1. Cr2(PO4)(P2O7) (C2/c): HSE06 theoretical least direct gap 0.49 eV
2. MgFeV(P2O7)2 (P1): HSE06 theoretical least direct gap 2.91 eV